{"compound": "Mn12O17F7", "space_group": "P1", "method": "r2SCAN+U", "magnetisation [T]": 1.37, "spin polarisation at Fermi level [%]": 100}